Computed values

| formula | system | theory | remark | +2/0 trap level above the valence band edge of 4H-SiC [eV] | ε(+2/0) relative to the conduction band minimum of 4H-SiC, measured downward [eV] | E(+2/0) − E_V, with E_V of amorphous SiO2 [eV] | conduction band minimum of amorphous SiO2 minus the (+2/0) charge transition level [eV] |
|---|---|---|---|---|---|---|---|
| C interstitial near the interface of SiO2 on both c-plane faces of 4H-SiC (model no. 3) | 0.6 Å deep in amorphous SiO2 (interface 2, C-face 4H-SiC(000-1)/SiO2), Q = +2: 1 C, 1 O, Q = -2: 1 C, 1 H, 1 O, 1 Si | HSE | one site in one model; includes a wider rearrangement of the stack; this method missed its lab check | 0.65 | 2.49 | 3.27 | 4.21 |